Simulation summary

r²SCAN+rVV10 run on SrBiS2F in P4/nmm finished: W_ad on Ag(001) (r²SCAN+rVV10) = 0.87 J/m², interfacial energy γ with the silver (001) surface calculated using r2SCAN+rVV10 = 0.68 J/m², wetting ratio W_ad/2γ with Ag(001) (r²SCAN+rVV10) = 0.34
r²SCAN+rVV10 run on zinc molybdate in P-1 finished: W_ad on Ag(001) (r²SCAN+rVV10) = 0.71 J/m², interfacial energy γ with the silver (001) surface calculated using r2SCAN+rVV10 = 1.05 J/m², wetting ratio W_ad/2γ with Ag(001) (r²SCAN+rVV10) = 0.28
r²SCAN+rVV10 run on lanthanum oxyselenide in P-3m1, partner: Ag(001), face: (1 1 0) finished: W_ad on Ag(001) (r²SCAN+rVV10) = 0.91 J/m²
r²SCAN+rVV10 run on zinc tungstate in P2/c finished: W_ad on Ag(001) (r²SCAN+rVV10) = 0.68 J/m²
r²SCAN+rVV10 run on RbSO2F in P21/m finished: W_ad on Ag(001) (r²SCAN+rVV10) = 0.35 J/m², interfacial energy γ with the silver (001) surface calculated using r2SCAN+rVV10 = 1.10 J/m², wetting ratio W_ad/2γ with Ag(001) (r²SCAN+rVV10) = 0.14
r²SCAN+rVV10 run on BaCuScS3 in Cmcm finished: W_ad on Ag(001) (r²SCAN+rVV10) = 0.81 J/m², interfacial energy γ with the silver (001) surface calculated using r2SCAN+rVV10 = 1.20 J/m², wetting ratio W_ad/2γ with Ag(001) (r²SCAN+rVV10) = 0.32
r²SCAN+rVV10 run on Zn2SnS4 in I-42m finished: W_ad on Ag(001) (r²SCAN+rVV10) = 0.80 J/m², interfacial energy γ with the silver (001) surface calculated using r2SCAN+rVV10 = 0.99 J/m², wetting ratio W_ad/2γ with Ag(001) (r²SCAN+rVV10) = 0.31
r²SCAN+rVV10 run on AlTaO4 in Pbcn finished: W_ad on Ag(001) (r²SCAN+rVV10) = 0.78 J/m², interfacial energy γ with the silver (001) surface calculated using r2SCAN+rVV10 = 2.13 J/m², wetting ratio W_ad/2γ with Ag(001) (r²SCAN+rVV10) = 0.30
r²SCAN+rVV10 run on scandium disilicate in P21/c, partner: Ag(001), face: (0 1 0) finished: W_ad on Ag(001) (r²SCAN+rVV10) = 0.57 J/m², wetting ratio W_ad/2γ with Ag(001) (r²SCAN+rVV10) = 0.22, interfacial energy γ with the silver (001) surface calculated using r2SCAN+rVV10 = 1.98 J/m²
r²SCAN+rVV10 run on glaserite-type tripotassium sodium diselenate finished: W_ad on Ag(001) (r²SCAN+rVV10) = 0.44 J/m², interfacial energy γ with the silver (001) surface calculated using r2SCAN+rVV10 = 1.29 J/m², wetting ratio W_ad/2γ with Ag(001) (r²SCAN+rVV10) = 0.17
r²SCAN+rVV10 run on NaH3Se2O6 in P21/c finished: W_ad on Ag(001) (r²SCAN+rVV10) = 0.35 J/m², interfacial energy γ with the silver (001) surface calculated using r2SCAN+rVV10 = 1.23 J/m², wetting ratio W_ad/2γ with Ag(001) (r²SCAN+rVV10) = 0.14
r²SCAN+rVV10 run on cesium fluorosulfate in P21/c finished: W_ad on Ag(001) (r²SCAN+rVV10) = 0.29 J/m²